Computed values

B2NP (P-4m2), at 4 GPa; AM05; volume: 8.5 Å³ per atom
SnAuSb (P3m1); r2SCAN+SOC; volume: 24.9 Å³ per atom
Al₃Cu₂La (P6/mmm); r²SCAN; volume: 17.6 Å³ per atom
CoAgCuBr₄ (I4̄); r²SCAN; volume: 27.8 Å³ per atom